{"compound": "NiSi", "space_group": "Pnma", "system": "randomly distributed Zn_Si substitutional defects, c = 3.1/100 per lattice site, or 6% relative to Si sites only", "method": "PBEsol", "minimum interatomic distance r_min for Zn-Zn pairs [Å]": 2.59, "d_min(Zn–Si) [Å]": 2.55, "d_min(Zn–Ni) [Å]": 2.35, "minimum interatomic distance r_min for Si-Si pairs [Å]": 2.57, "d_min(Si–Ni) [Å]": 2.20, "minimum interatomic distance r_min for Ni-Ni pairs [Å]": 2.49}